DFT results

When KSbBr2Cl2 (space group P2/c) is calculated with r2SCAN+rVV10, the density is 3.44 g/cm³ and the cohesive energy is 2.86 eV/atom.
We ran r2SCAN, of the electrons alone, at long wavelengths on K2Pd3O4 (space group R-3m) and found that its refractive index is 2.118 and its birefringence is 0.608.
When LaRu₂Al₂B (space group P4/mmm) is calculated with r2SCAN with the coupling to phonons, the Sommerfeld coefficient γ in r2SCAN is 5.61 mJ/(mol K²).
We ran DFT-r2SCAN on PdPtGe₂Se₂ (space group P2₁) and found that its electronic permittivity is 24.72.